First-principles data

When Co2GaAl (Fm-3m) is calculated with r²SCAN+rVV10, the largest local moment is 0.67 μ_B, the magnetisation μ_0M is 0.00 T, the spin polarization ratio at the Fermi energy (absolute value) is 0.00 % and the energy of the lowest non-ferromagnetic order relative to the ferromagnetic state is -30 meV per magnetic atom. We ran r2SCAN meta-GGA on Ca3N4 (C2/m) and found that its largest local moment is 0.19 μ_B, its magnetisation μ_0M is 0.00 T and its energy of the lowest non-ferromagnetic order relative to the ferromagnetic state is -9 meV per magnetic atom.